compound	space group	system	functional	remark	result
orthorhombic Mo2Nb3W3	Cmm2	-	hybrid DFT (HSE06)	-	DOS near E_F (about ±0.2 eV) 0.473 states/eV per atom
tetragonal IrZr2	I4/mcm	-	vdW-DF2	-	DOS near E_F (about ±0.2 eV) 1.107 states/eV per atom
tetragonal CoMn	P4/mmm	-	WC	not the ground state	DOS near E_F (about ±0.2 eV) 1.116 states/eV per atom; Fermi velocity averaged over the Fermi surface 3.644 10⁵ m/s; spin polarisation near the Fermi level 33.71 %; largest atomic spin magnetic moment 0.928 μB
cubic CoGeIrSc	F-43m	pressurized to 15 GPa	DFT (PBEsol)	-	DOS near E_F (about ±0.2 eV) 0.356 states/eV per atom; Fermi velocity averaged over the Fermi surface 3.977 10⁵ m/s; spin polarisation near the Fermi level 67.88 %; largest atomic spin magnetic moment 0.903 μB
monoclinic Ni2TiZr	C2/m	-	v2-sregTM	-	DOS near E_F (about ±0.2 eV) 0.632 states/eV per atom
LaRuZn4	F-43m	-	hybrid DFT (HSE06)	-	DOS near E_F (about ±0.2 eV) 0.395 states/eV per atom; Voigt–Reuss–Hill shear modulus 40.46 GPa; isotropic Young's modulus in the Voigt–Reuss–Hill (VRH) scheme 106.8 GPa; elastic stiffness coefficient c11 154.5 GPa; elastic stiffness coefficient c12 71.30 GPa; elastic stiffness coefficient c44 39.71 GPa
cubic IrSbU	F-43m	-	DFT (PBEsol)	-	DOS near E_F (about ±0.2 eV) 2.057 states/eV per atom; Fermi velocity averaged over the Fermi surface 0.615 10⁵ m/s; spin polarisation near the Fermi level 94.51 %; Voigt–Reuss–Hill shear modulus 40.42 GPa; isotropic Young's modulus in the Voigt–Reuss–Hill (VRH) scheme 111.0 GPa; elastic stiffness coefficient c11 216.7 GPa
trigonal S2Te4Ti3	P3m1	-	MS-PBEl	-	DOS near E_F (about ±0.2 eV) 0.399 states/eV per atom
tetragonal Al2CoCu2	I4/mmm	-	vdW-DF	-	DOS near E_F (about ±0.2 eV) 0.330 states/eV per atom; spin polarisation near the Fermi level 10.79 %; largest atomic spin magnetic moment 0.406 μB
trigonal Mg2Se3Ta	P-3m1	-	DFT (LDA)	-	DOS near E_F (about ±0.2 eV) 0.377 states/eV per atom
tetragonal CCo2MgRh	P4/mmm	-	MN15-L	-	DOS near E_F (about ±0.2 eV) 0.673 states/eV per atom; spin polarisation near the Fermi level -38.53 %; largest atomic spin magnetic moment 1.498 μB
TaFe4Au	F-43m	-	DFT (r2SCAN)	-	DOS near E_F (about ±0.2 eV) 0.884 states/eV per atom; spin polarisation near the Fermi level -44.73 %; largest atomic spin magnetic moment 2.630 μB
Pb5Bi2O2	P4/mmm	-	DFT (PBEsol)	-	DOS near E_F (about ±0.2 eV) 0.093 states/eV per atom
PdSe2	Pnnm	on the lattice of NiSe2	r2SCAN+SOC	-	DOS near E_F (about ±0.2 eV) 0.519 states/eV per atom
tetragonal Ba2CuPt3Sn4	P-4m2	pressurized to 0.5 GPa	HSEsol	-	DOS near E_F (about ±0.2 eV) 0.409 states/eV per atom
rhombohedral GeNTi2	R-3m	-	DFT (PBEsol)	-	DOS near E_F (about ±0.2 eV) 0.619 states/eV per atom; Fermi velocity averaged over the Fermi surface 4.096 10⁵ m/s; Voigt–Reuss–Hill shear modulus 53.79 GPa; isotropic Young's modulus in the Voigt–Reuss–Hill (VRH) scheme 146.2 GPa; elastic stiffness coefficient c11 250.8 GPa; elastic stiffness coefficient c12 139.1 GPa
V2MoFe	Fm-3m	-	r2SCAN+rVV10	-	DOS near E_F (about ±0.2 eV) 0.391 states/eV per atom
La2Cu2Au3	C2/m	-	DFT (r2SCAN)	-	DOS near E_F (about ±0.2 eV) 0.564 states/eV per atom
hexagonal CrSb2Zr6	P-62m	under uniaxial strain of -1.5% in the [1-100] direction	HISS	-	DOS near E_F (about ±0.2 eV) 0.400 states/eV per atom; ΔE vs. the undeformed cell 2.269 meV atom⁻¹; uniaxial stress (tension positive) -2.405 GPa
orthorhombic CaInLaSn	Amm2	-	AM05	-	DOS near E_F (about ±0.2 eV) 0.633 states/eV per atom; Fermi velocity averaged over the Fermi surface 3.027 10⁵ m/s
cubic AuHfMnRh	F-43m	at the lattice parameters of HfMnIrRh	LAK	-	DOS near E_F (about ±0.2 eV) 0.539 states/eV per atom; Fermi velocity averaged over the Fermi surface 6.353 10⁵ m/s; spin polarisation near the Fermi level -15.34 %; largest atomic spin magnetic moment 4.094 μB
rhombohedral Al3Co2Fe3	R3m	pressurized to 6 GPa	DFT (r2SCAN)	doubtful	DOS near E_F (about ±0.2 eV) 0.546 states/eV per atom; spin polarisation near the Fermi level -11.11 %; largest atomic spin magnetic moment 2.702 μB
tetragonal Hf7Mo	I4/mmm	-	LAK	-	DOS near E_F (about ±0.2 eV) 1.487 states/eV per atom
trigonal GeSnTe3	P-31m	-2% (0001) biaxial strain	hybrid DFT (HSE06)	-	DOS near E_F (about ±0.2 eV) 0.271 states/eV per atom